Simulation summary

crystal, symmetry, case, functional, result
Os10Ta3Zr2Sc5, "C2/m, #12", (1 1 0) facet, r²SCAN, specific surface energy 2.9 J m-2
Ga8In9Cu18GdO36, "P-3m1, #164", -, r²SCANh, theoretical electronic band gap 1.7 eV